First-principles data

Crystal; Symmetry; System; Method; Remark; Result
decomposition of surface-bound SiH2CH3 to surface-bound CH3 and SiH2 on silicon-terminated tetragonal MoSi2(112); -; -; RPBE//rev-vdW-DF2; not checked against measurements; ΔEr (each adsorbed species calculated separately) -0.19 eV
gas-phase dissociation BBr3(OMe2) → BBr2(OMe2) + Br; -; -; PBE0-D3(BJ)//ωB97X-D3(BJ); not checked against measurements; ΔE_diss(0 K) 3.99 eV
N_O with added F near the a-Al2O3/a-InGaZnO4 interface; -; at a depth of 6.5 Å in amorphous InGaZnO4 from interface 1; HISS; "one site in one model; a metastable level in HSE06; the glass itself may hold the carrier; includes a wider rearrangement of the stack; the same calculation in HSE06 missed its lab check"; "(+1/0) charge transition level above the a-InGaZnO4 VBM 2.61 eV; (0/-1) charge transition level above the a-InGaZnO4 VBM 3.51 eV"
a-InGaO (In:Ga = 3:1); -; "O atom (of a hydroxyl; neighbours In at 2.12 Å (which has 5 O), In at 2.28 Å (6 O), In at 2.30 Å (6 O); H at 0.987 Å; 0.99 Å from the defect) at interstitial H (charge +1; as a hydroxyl; nearest metals In at 2.4 Å, Ga at 2.7 Å, In at 2.7 Å, In at 2.8 Å and In at 2.9 Å)"; LAK on r2SCAN geometries; "such values missed their lab check; a learned potential made the glass"; "C_Q (e²qQ/h) of ¹⁷O -4.79 MHz; asymmetry parameter η of the electric field gradient tensor 0.23"
amorphous oxide with a metal composition of In:Ga:Zn = 5:1:3; -; "O atom (bonded to 2 In and 1 Zn; to 2 In and 2 Zn without the defect; 1.64 Å from the defect) at interstitial H (charge +1; as a hydroxyl; nearest metals Zn at 2.4 Å, In at 2.7 Å, In at 2.9 Å, In at 2.9 Å and In at 2.9 Å)"; LAK on r2SCAN geometries; "such values missed their lab check; a learned potential made the glass; includes a lasting rearrangement of the glass"; C_Q (e²qQ/h) of ¹⁷O 3.08 MHz
3C-silicon carbide; F-43m; substitutional B impurity at the Si site (BSi); HSE06; not checked against measurements; "most positive thermodynamically stable charge state 0.00 e; lower limit of the stable charge states -1 e"
gas-phase dissociation LaEtCl2⁺ → LaCl2⁺ + C2H5; -; -; ωB97M-V//ωB97X-D3(BJ); not checked against measurements; dissociation energy D_0 1.05 eV
Cl on the Si site at the coincidence interface between B20 CoSi(001) and Ti-terminated TiN(111); -; 1.15 nm² of interface per solute atom, surface cell ratio 6:15, relative rotation 0°, residual TiN strain 1.5% / -2.4%; PBEsol; "the same calculation in r2SCAN missed its lab check; an idealized interface, with no sites tried inside the TiN; the interface was relaxed in a higher electronic state; the conductor would break within itself first"; change in ideal work of separation per segregant atom, Rice-Wang thermodynamic model, segregant on the CoSi fracture surface (negative if embrittling) -2.20 eV
N dangling bond (backed by three Ga) near the interface of SiO2 on the polar faces of Al0.25Ga0.75N; -; 1.1 Å deep in Al0.25Ga0.75N, interface 2, N-face (000-1) Al0.25Ga0.75N/SiO2; HISS; "one site in one model; shallow levels aren't counted; the defect moves or rebonds away from this site"; "equilibrium charge state with EF = E_VBM of Al0.25Ga0.75N 1 e; most stable defect charge when the Fermi energy is at the bottom of the Al0.25Ga0.75N conduction band -1 e"
IrAl(110) slab, Al/Ir-terminated, with adsorbed atomic B; -; -; rev-vdW-DF2; -; "d(B_ads–Ir_surf), shortest 1.96 angstrom; d(B_ads–Al_surf), shortest 2.51 angstrom"
gaseous IrClBr; -; name: bromochloroiridium; ωB97M-V without VV10//ωB97X-D3(BJ); not checked against measurements; mean static electronic polarisability 11.5 Å3
hydroxylated monoclinic ZrO2(-111) surface with a bridging OH density of 4.5 nm⁻²; -; "reaction O-H* + O-HfCl3* → (O)2HfCl2* + HCl (later ligand exchange; following O-H* + HfCl4 → O-HfCl3* + HCl; the grafted Hf is bonded to two O and one OH of the surface), 1.33 nm² surface cell"; rev-vdW-DF2//r2SCAN+rVV10; not checked against measurements; "reaction energy with products at infinite separation 2.00 eV; energy of reaction to the separated products, best of the sites examined 1.74 eV; energy of reaction to the adsorbed products (desorption not included) 1.41 eV; product desorption energy 0.58 eV"
wurtzite ZnO; P63mc; C on O's site next to a vacancy of O, in the lowest form on its migration path; r2SCAN; "a rival form or path lies close; not checked against measurements"; relaxation volume of the defect with charge 0 4.8 Å3
an N dangling bond (backed by three Ga) near the interface of SiO2 on GaN(1-100); -; 0.8 Å into the GaN from interface 1, total charge 0, reaction: N• + H2 → N-H + H; RPBE + transition-state theory with a kT/h prefactor; "one path at one site in one model; the products have a lower arrangement; not checked against measurements"; "log10 of the ZPE-corrected reverse rate constant in s⁻¹ at 125 °C 9.2; log10 of the ZPE-corrected reverse rate constant in s⁻¹ at 400 °C 10.9"
monoclinic P21/c phase of ZrO2 with 3.12 cat.% Sn and an uncompensated O-vacancy site fraction of 3.12%; -; stress-free, Zr31SnO62 SQS supercell, one configuration; LDA; not checked against measurements; "shortest pseudocubic lattice parameter 5.086 angstrom; intermediate pseudocubic lattice parameter 5.160 angstrom; longest pseudocubic lattice parameter 5.266 angstrom"
bare α-Al2O3(0001); -; "band of the C-H stretch of CH3 bonded to N (the 3rd highest in wavenumber of 3 such; 2 modes per cell) at the reacting site after the step SiMe3(NMe2) → SiMe3* + NMe2*, 1.4 nm² cell"; rev-vdW-DF2; "not checked against measurements; the product may have lower forms"; infrared intensity per cell for polarization perpendicular to the surface 0.7 km/mol
HfO2 (polar orthorhombic Pca2₁) doped with Nd on 6.25% of the cation sublattice and charge-balanced by vacancies on 1.56% of O sites; -; cell relaxed to zero stress, single Hf30Nd2O63 SQS, lowest-energy polarization inversion path found with no imposed uniformity, 32 f.u.; HSE06 on r2SCAN+rVV10 geometries; not checked against measurements; ΔEsw (switching barrier) 58.2 meV per formula unit
bare Cu(111) slab; -; "(cyclopentadienyl)tris(dimethylamido)hafnium adsorbed on a full inhibitor layer of butylphosphonic acid (bound by BuPO3H2 → PC4H10O3* + ½ H2; 5.4 per nm²), less one molecule per cell,, 10 Pa gas pressure, 1.48 nm² cell"; transition-state theory on optB88-vdW//r2SCAN+rVV10; "not checked against measurements; the reference layer relaxed to a lower form; with estimated vibrations"; base-10 logarithm of the equilibrium fractional coverage of the intact adsorbate at 250 °C, without reactions -8.9
porous low-k organosilicate glass (SiCOH) with two methyl groups per three Si atoms (simulated as Si27C18O45H54); -; one Xe atom, at the bottleneck in one periodic cell, closest contact 3.35 Å between Xe of the gas and H of the glass, opening centred 2.98 Å from the nearest atom of the undisturbed structure; rev-vdW-DF2 on r2SCAN+rVV10 geometries; "not checked against measurements; the glass is a bond-switching model"; "energy barrier for permeation from the gas phase to the highest saddle point on the most favourable path through the glass -0.15 eV; diffusion energy barrier ΔE_diff (top of the easiest pathway through the glass, with the lowest-energy site as zero) 0.10 eV"
Ti at the Σ9 (221)[1-10] symmetric tilt boundary in face-centred cubic Rh; -; 1.15 solutes per nm² of boundary; r2SCAN; this method missed its lab check; solute segregation energy from its most stable site in bulk Rh to the most favourable segregation site (negative for exothermic segregation) -0.18 eV
a free-standing (101) film of 8 cation layers cut from polar orthorhombic (Pca21) HfO2; -; polar axis c, with 1 × (O replaced by N on the positive face and H⁺ added on the negative face) per 36 Å² cell; r2SCAN+rVV10; not checked against measurements; "average bond length in cation layer 1 from the positive polar surface 2.046 angstrom; average bond length in cation layer 2 from the positive polar surface 2.122 angstrom; average bond length in cation layer 3 from the positive polar surface 2.142 angstrom; average bond length in cation layer 4 from the positive polar surface 2.130 angstrom; average bond length in cation layer 5 from the positive polar surface 2.130 angstrom; average bond length in cation layer 6 from the positive polar surface 2.130 angstrom"
transition state of the gas-phase reaction Si(CH3)3(NHSi(CH3)3) + C6H5OH → Si(CH3)3(OC6H5) + Si(CH3)3(NH2); -; "singlet path; second reactant: a molecular model of a phenolic hydroxyl; surface modeled: an oxidised carbon mask, or a resist"; ωB97X-D3(BJ); -; "incipient H–N bond distance 1.06 angstrom; Mayer's bond order for the nascent hydrogen-nitrogen bond 0.79"
thiophene adsorbed on TiN(111), with a full layer of NH in the places of the next N; -; molecularly adsorbed at 1.08 per nm²; rev-vdW-DF2; "not checked against measurements; an idealized termination"; Ead (negative values indicate attraction to the surface) -0.37 eV
a-GaZnO (Ga:Zn = 5:1); -; "O atom (bonded to 2 Ga and 1 Zn; 3.88 Å from the defect) at an O vacancy holding one H (charge -1; as H on metal; the missing O was bonded to 2 Ga and 2 Zn; nearest metals Ga at 1.4 Å, Ga at 1.7 Å, Ga at 2.1 Å, Ga at 3.0 Å and Ga at 3.6 Å)"; r2SCAN; "not checked against measurements; a learned potential made the glass; metals trap two of the electrons, and in HSE06 such forms are almost never as stable as charge +1; without the cell's charged background, about 0.2 eV higher per unit of positive charge; with the core hole its sign may differ"; "initial-state ΔBE(O 1s) vs. the O mean in the defect-free film 0.15 eV; defect-induced initial-state shift in the O 1s binding energy of the same atom -0.14 eV"
amorphous oxide with a metal composition of In:Ga:Zn = 3:1:2; -; "Zn atom (bonded to 4 O; to 5 O without the defect; 2.64 Å from the defect) at interstitial H (charge -1; as H on metal; nearest metals In at 1.8 Å, In at 2.1 Å, Zn at 2.6 Å, Ga at 3.1 Å and In at 3.2 Å)"; r2SCAN; "such values missed their lab check; a learned potential made the glass; usually not the lowest form at this charge"; "C_Q(⁶⁷Zn) -27.6 MHz; asymmetry parameter η of the electric field gradient tensor 0.77"
Al3 Ru2; I4/mmm; 0.2 at.% Ru-rich; PBEsol + transition-state theory with r2SCAN vibrations; "the same calculation in r2SCAN missed its lab check on diffusion in compounds; a lower path may exist; uses lower magnetic states in which it wasn't relaxed"; "Arrhenius activation energy of the c-axis mass-transport diffusion coefficient of Ru (not the tracer coefficient) at 300 °C 3.51 eV; log₁₀ of the c-axis Ru diffusivity for net mass transport (not the tracer diffusivity) in cm²/s at 100 °C -48.9; log₁₀ of the c-axis Ru diffusivity for net mass transport (not the tracer diffusivity) in cm²/s at 300 °C -32.4; log₁₀ of the c-axis Ru diffusivity for net mass transport (not the tracer diffusivity) in cm²/s at 400 °C -27.8"
tungsten carbide; P-6m2; free-standing [0001] NW (diameter 0.61 nm), 8-atom W4C4 repeat unit; r2SCAN; "this method missed its lab check on elements' work functions; partly reconstructed from the ideal cut; magnetic here, unlike the bulk, perhaps spuriously"; Φ 4.75 eV
Si(100)-(2×1), with one OH and one H on each dimer, and every OH on the same side of the row; -; "S atom (in CH4O2S, which has no bond to the surface; bonded to 2 O and C) of reacted MeSO3H (split into CH4O2S (with no bond to the surface) and O (on Si)), coverage 0.85 per nm²"; PBEsol ΔSCF on r2SCAN+rVV10 geometries; "its lab check passed, but had no case like this; other products may be lower"; S 2p3/2 XPS binding energy referred to the vacuum level of the surface before adsorption and calibrated to a single measured peak 170.56 eV
orthorhombic antimony selenide; Pnma; substitutional B impurity at the Sb site (BSb), 4c Wyckoff site, 6-fold coordinated by selenium at 2.95 Å on average, optimal growth conditions for incorporation, boron and antimony chemical potentials of -0.44 and -0.67 eV relative to the pure elements; r2SCAN+rVV10 with HSE06 band edges; "a lower state may be missing; not checked against measurements"; "defect formation energy at the valence band maximum (q = -1) 2.54 eV; defect formation energy at the valence band maximum (q = -2) 3.39 eV"
amorphous SiO2 bearing 4.1 silicon-bound CH3 groups per square nanometer; -; "surface O atom (bonded to Si, and to Ga of the adsorbate; 0.5 Å below the adsorbate-free surface's top heavy atom) beside reacted GaMe3 (split into C2H6Ga (on O) and CH3 (on Si)), surface coverage 0.69 nm⁻²"; r2SCAN+rVV10; "one small patch, and a learned potential made the glass; other products may be lower"; "bonded O–Si distance 1.61 angstrom; O–Ga bond length to the adsorbate 1.81 angstrom"
gas-phase reaction MnBr3 → MnBr2 + Br; -; -; PBE0-D3(BJ); -; "bond dissociation enthalpy (BDE) at 298 K 121.5 kJ mol⁻¹; reaction entropy change at 298 K, 1 bar 105 J/(mol K)"
titanium trialuminide; I4/mmm; Mg solute, chemical potentials bounded by the elemental phases or spontaneous vacancy formation, competing compounds not considered; optB86b-vdW on r2SCAN geometries; "the same calculation in r2SCAN missed its lab check; this route is in doubt"; "equilibrium activation energy Q for diffusion via Al vacancies in the Ti-rich limit, measured from its lowest-energy site 2.62 eV; activation energy for Al-vacancy-mediated diffusion at equilibrium under Al-rich conditions, referenced to the most stable site 3.74 eV"